Computed values

HSE12 predicts that Au5Sn (space group R32) has a lowest q = 0 optical phonon frequency ν_opt (minus sign if imaginary) of 39.54 1/cm.
r2SCAN gives Ba3La (space group Pm-3m) a V/N of 55 Å³/atom.
HSE06 predicts that AlSb (aluminum antimonide) (space group P4_2/mnm, #136) has a calculated lowest direct bandgap of 1.565 eV. As measured, AlSb (F-43m) has a smallest direct gap of 2.22 eV (300 K).
r2SCAN gives Zr3ZnPtNiAl3 (space group P-6, #174) a calculated electronic band gap of 0.0 eV.